Simulation summary

compound & symmetry & case & method & remark & result \\
\hline
elemental tantalum (Ta) & #229 & exchange of a solute Nb atom with a neighboring Ta vacancy, d = 2.86 Å, Δ(x, y, z) = (0.5, 0.5, 0.5) in fractional coordinates & DFT (PBEsol) & not checked against measurements & migration energy E$_m$ 0.61 eV \\
SiF$_2$Cl⁻ + Cl dissociation channel of electron attachment to an isolated SiF$_2$Cl$_2$ molecule & - & - & B2GP-PLYP-D3(BJ)//ωB97X-D3(BJ) & not checked against measurements & thermochemical reaction threshold ΔE(0 K) 2.28 eV \\
HfF$_4$ (bulk) & C2/c & etch reaction HfF4(s) + H2(g) → HfHF3(g) + HF(g) & ωB97M-V//r2SCAN+rVV10 & only r2SCAN+rVV10 has a lab check's verdict & ΔE$_{overall}$ per atom removed 4.77 eV \\
aluminium nitride (AlN) & #186 & (01$\bar{1}$2) slab, wurtzite structure, 18.3 Å slab, with a stepped cut in a cell of 6.21 × 7.96 Å at 67°, on one of the slab's two faces, for the outermost N atom & r2SCAN meta-GGA & may depend on the slab's thickness & Bader charge -2.35 e; d$_{min}$(N-Al) 1.783 Å \\
isolated neutral Li–Kr atom pair & - & lowest electronic state found, unrestricted calculation & scalar-relativistic r2SCAN & - & N$_α$ − N$_β$ at R = 1.4 Å 1; N$_α$ − N$_β$ at R = 1.5 Å 1; N$_α$ − N$_β$ at R = 1.6 Å 1; N$_α$ − N$_β$ at R = 1.8 Å 1; N$_α$ − N$_β$ at R = 2 Å 1; N$_α$ − N$_β$ at R = 2.2 Å 1 \\
bare C54-TiSi2(001) & - & surface Ti atom (bonded to 7 Si, and to O of the adsorbate; 0.1 Å below the adsorbate-free surface's top heavy atom) beside reacted O3 (split into 3 × O (on Si and Ti)), coverage 0.64 per nm² & RPBE ΔSCF on r2SCAN+rVV10 geometries & its lab check passed, but had no case like this; the thin slab distorts; the surface is metastable, as it has a lower form; its calibration, in a metal, may not carry over; other products may be lower & BE(Ti 2p3/2) relative to the Fermi edge with single-line experimental calibration 453.75 eV \\
reaction Ta(HN(CH3)2)(N(CH3)2)2(NH2)* → Ta(N(CH3)2)2(NH2)* + HN(CH3)2* on N-terminated ε-TaN(10-11) & - & - & optB88-vdW//rev-vdW-DF2 & the same calculation in rev-vdW-DF2 missed its lab check & forward activation barrier from the adsorbed reactant 0.45 eV \\
isolated neutral Li–Al atom pair & - & lowest-energy state found, with respect to the isolated atoms & scalar-relativistic Hartree-Fock & not checked against measurements & interaction energy at a separation of 0.25 Å 643.5 eV; interaction energy at a separation of 0.3 Å 459.8 eV; interaction energy at a separation of 0.35 Å 345.6 eV; interaction energy at a separation of 0.4 Å 263.1 eV; interaction energy at a separation of 0.45 Å 200.0 eV; interaction energy at a separation of 0.5 Å 152.3 eV \\